At the HSE06 level, Cs3NbO4 (Imm2) shows a longest Cs bond length in the first coordination shell of 3.123 Å.